Computed values

* Cd₃SeTe₂ (010) in No. 44, t_film = 13.8 Å: DFT-PBE IP 5.35 eV
* HfZr (101̄0) in No. 166, t_film = 4.6 Å: DFT-PBE mean nearest-neighbor separation 2.982 Å, z_max − z_min of the slab's atomic positions 2.798 Å, shortest interatomic distance 2.942 Å
* barium disilicide (BaSi₂) in No. 191, (112̄0) face, t_film = 4.1 Å: DFT (LDA) work function 3.52 eV
* niobium oxide arsenate (NbAsO₅) in No. 129, substitutional molybdenum impurity at the arsenic site, 1/4 substitution: mBJ net spin magnetization integrated over the cell 1 μ_B, maximum local spin moment 0.586 μ_B
* NbMoCN in No. 160: RPBE+U density of states within about 0.4 eV of the Fermi energy 0.422 states/eV per atom
* Ta₅SbAs₃ in No. 8: PET-OMAD-S (machine-learned potential) aggregate shear-wave velocity VS 2.353 km/s, Debye temperature from elastic wave velocities 293.6 K
* CdZnO₂ (112̄0) in No. 160, t_film = 10.0 Å: DFT (LDA) mean nearest-neighbor separation 1.953 Å, z_max − z_min of the slab's atomic positions 8.817 Å, shortest interatomic distance 1.833 Å
* indium monosulfide (InS) in No. 194, freestanding sheet, 1-layer slab: PET-MAD-S 1.6+D3(BJ) (machine-learned potential) E_form -0.70 eV per atom